Calculated properties

PET-OMat-S (machine-learned potential) gives MgHgGeSe4 (C2) a mixing energy relative to Hg₂GeSe₄ and Mg₂GeSe₄ in the I4̄ structure of -0.821 meV atom⁻¹.